Computed values

We ran SevenNet-l3i5+D3(BJ) (machine-learned potential) on Cl substituting for S (site 4 of 5) in W2Mo2S5Se3 (space group P3m1) (1 in 15) and found that its energy of substitution is 0.48 eV.

When a Ge_P center in Al2NP (space group R-3m, No. 166) (on 1 of 7 sublattice sites) is calculated with SCAN (remark: doubtful: it includes the strain energy of another functional's geometry), the energy of substitution is 1.18 eV.